With r2SCAN+rVV10, we obtain for the short-circuited TiN(111)/Pca2_1-HfO₂(001)/TiN(111) heterostructure with each electrode terminated by its Ti plane (8 cation planes thick, rock-salt TiN strained to fit the film, abrupt single-domain model, polarization counted from cubic fluorite, with 1/2 F added for each outermost cation at its top interface, polarized toward the top interface) (remark: not checked against measurements) a Pz(mid-film structure) − Pz(cubic fluorite) at zero field of 51.8 μC cm⁻², a D (mid-film) of 51.0 μC cm⁻², a mid-film strain along the film normal, referenced to bulk with identical in-plane lattice constants of 0.0 % and a bulk ⟨Δz⟩ (mean out-of-plane polar cation–anion offset) of 0.29 Å.